Computed values

According to DFT-PBE, La3Ti2N3O4 (Immm, No. 71) (on the lattice of La3Sn2N3O4) has a theoretical Eg (direct) of 1.056 eV.
At the DFT-PBEsol level, Li2Cr3SeO8 (R-3m, No. 166) (on the lattice of Li2Cr3TeO8) shows a maximum atom-resolved spin moment of 2.625 Bohr magnetons.